Calculated properties

We ran PBEsol on Hf substituting for Zr in LaZrTe3 (C2/m) (1 in 6) and found that its DOS within ~0.4 eV of E_F is 0.502 states/eV per atom.
We ran HSE12s on the neutral Rh vacancy in YRhGa (Pnma) (supercell of 24 atoms) and found that its DOS within ~0.4 eV of E_F is 0.466 states/eV per atom.
When Cu2InSb (Pmc21) is calculated with vdW-DF-cx, the DOS within ~0.4 eV of E_F is 0.307 states/eV per atom.
We ran PBEsol on Ru5CuAl6 (Immm) and found that its DOS within ~0.4 eV of E_F is 0.557 states/eV per atom.
When Zr2Sn (I4/mmm) is calculated with PBEsol (remark: doubtful: the average over energy may be far from the value at the Fermi level itself, and can even change the other way), the DOS within ~0.4 eV of E_F is 0.885 states/eV per atom.
When a neutral Pt interstitial in Sr6RhPt (P-31c) (32-atom cell) is calculated with rev-vdW-DF2, the DOS within ~0.4 eV of E_F is 0.592 states/eV per atom.
We ran r²SCAN on substitutional Pb on the Sb site in Zr3Ti3GaSb2 (P-62m) (1 out of 6) and found that its DOS within ~0.4 eV of E_F is 0.575 states/eV per atom.
When MnFeB2 (Pmc21) is calculated with PBEsol, the DOS within ~0.4 eV of E_F is 0.596 states/eV per atom, the spin polarization near the Fermi level is -41.84 %, the maximum local spin moment is 1.730 μ_B and the excess enthalpy over a mechanical mixture of Pnma MnB and Pnma FeB is -6.397 meV per atom.
We ran r²SCAN on Ni8N (Fm-3m) and found that its DOS within ~0.4 eV of E_F is 1.194 states/eV per atom, its spin polarization near the Fermi level is -54.38 % and its maximum local spin moment is 0.821 μ_B.
When TiPt4Se5Te5 (P3m1) is calculated with rVV10, the DOS within ~0.4 eV of E_F is 0.463 states/eV per atom, the spin polarization near the Fermi level is 8.33 % and the maximum local spin moment is 0.194 μ_B.
We ran OFR2 on TaNi7 (P-6m2) and found that its DOS within ~0.4 eV of E_F is 1.452 states/eV per atom.
We ran PBEsol on substitutional Ag on the Mg site in Mg3Y3PtPd2 (P31m) (1 out of 9) and found that its DOS within ~0.4 eV of E_F is 0.701 states/eV per atom.
We ran optB88-vdW on Ca2Pt3CuGa4 (P-4m2) and found that its DOS within ~0.4 eV of E_F is 0.487 states/eV per atom.
When PtAgBi6 (R-3) is calculated with vdW-DF3-opt1 (remark: doubtful), the DOS within ~0.4 eV of E_F is 0.490 states/eV per atom.
When a neutral Y antisite on the Ca site in CaYPd5Ge2 (P4/mmm) (supercell of 36 atoms) is calculated with HSE06, the DOS within ~0.4 eV of E_F is 0.366 states/eV per atom.
When substitutional Ge on the Ni site (site 1 of 3) in MgNi2O4 (C2/m) (1 out of 8) is calculated with r²SCAN (remark: doubtful: the average over energy may be far from the value at the Fermi level itself, and can even change the other way), the DOS within ~0.4 eV of E_F is 0.169 states/eV per atom.
When the neutral Ba vacancy in BaCu (R-3m) (supercell of 28 atoms) is calculated with r²SCAN (remark: doubtful: the average over energy may be far from the value at the Fermi level itself, and can even change the other way), the DOS within ~0.4 eV of E_F is 0.751 states/eV per atom.
When MgNi4Ag4 (I4/mmm) is calculated with r²SCAN, the DOS within ~0.4 eV of E_F is 0.721 states/eV per atom, the spin polarization near the Fermi level is -51.11 % and the maximum local spin moment is 0.518 μ_B.
We ran r²SCAN on a neutral Cu vacancy (site 4 of 4) in Pt2NiCu5 (Pmmm) (32-atom cell) and found that its DOS within ~0.4 eV of E_F is 0.840 states/eV per atom.
When substitutional Ca on the Mg site (next to 3 Ni and 5 Rh) in Mg4Rh3Ni (R-3m) (1 out of 16) is calculated with r²SCAN, the DOS within ~0.4 eV of E_F is 0.517 states/eV per atom.
When substitutional Pt on the Pd site in SrMgPdSi2 (I-4m2) (1 out of 5) is calculated with r²SCAN+rVV10, the DOS within ~0.4 eV of E_F is 0.325 states/eV per atom.
We ran PBEsol on substitutional Sb on the Cr site (6-fold site) in Cr3GaC2 (P63/mmc) (1 out of 24) (remark: doubtful) and found that its DOS within ~0.4 eV of E_F is 0.916 states/eV per atom, its spin polarization near the Fermi level is 8.02 %, its M_tot per cell is 9.153 μ_B and its maximum local spin moment is 0.937 μ_B.
We ran PBEsol on a neutral Ag antisite on the Pt site in LaPt2Ag3 (P6/mmm) (supercell of 36 atoms) and found that its DOS within ~0.4 eV of E_F is 0.365 states/eV per atom.
When a neutral interstitial H atom in Al3N2As (P63mc) (supercell of 48 atoms) is calculated with r²SCAN+SOC, the DOS within ~0.4 eV of E_F is 0.065 states/eV per atom.